Computed values

orthorhombic Sc4In2AlN7 [Imm2, No. 44], neutral vacancy on the nitrogen sublattice (site 4 of 7), 28-atom cell; r²SCAN; average outward displacement of the defect's nearest neighbors 0.036 Å; maximum change in position of a host atom 0.111 Å
tetragonal Au2InAlTe4 [I-42m, No. 121]; PBEsol; average volume per atom 31.1 Å³/atom
UAu2Al2 [Cmme]; r²SCAN (remark: not the ground state); electronic DOS in a window of about ±0.2 eV centered on the Fermi energy 0.734 states/eV per atom; spin polarisation in the vicinity of the Fermi level 32.75 %; highest spin moment of any atom 2.691 μ_B
tetragonal Hf2TiO6 (001) surface [P42/mnm, No. 136], 18.7 Å film; LDA (remark: doubtful: it includes the strain energy of another functional's geometry); surface energy γ 2.27 J m⁻²
tetragonal Pd5AgP [P4/mmm, No. 123], silver-site indium, 1 in 4; PBEsol; electronic DOS in a window of about ±0.4 eV centered on the Fermi energy 0.500 states/eV per atom
tetragonal BaSc2O4 [I41/amd, No. 141], scandium-site lead, 1 in 8; LDA (remark: doubtful); net spin magnetic moment per cell 0.441 μ_B; highest spin moment of any atom 0.088 μ_B
Ta3Nb5 [P4/mmm], neutral Nb vacancy (site 3 of 3), 32-atom cell, Nb-rich; r2SCAN+SOC (remark: doubtful: it includes the strain energy of another functional's geometry); ΔE_f 3.06 eV
trigonal Ba4AlIn3Sn4H4 [P3m1, No. 156]; MACE-MPA-0 (machine-learned potential); formation energy from the elements -0.48 eV atom⁻¹
tetragonal AgTlI2 (100) surface [I4/mcm, No. 140], 8.2 Å film; r²SCAN; computed band gap E_g 2.03 eV
monoclinic ordered Si0.5Ge0.4Sn0.1 [Cm, No. 8], neutral tin-on-germanium antisite defect (next to 2 Ge, 1 Si and 1 Sn), 30-atom cell, from the pure elements; r²SCAN; ΔE_f 0.38 eV
orthorhombic HfZr2Rh3 (010) surface [Immm, No. 71], 8.7 Å film; SCAN+rVV10 (remark: doubtful: it includes the strain energy of another functional's geometry); surface energy γ 2.40 J m⁻²
monoclinic TiVO4 (010) surface [P21/m, No. 11], 5.5 Å film; PBEsol+SOC; net spin moment 0.17 μB/atom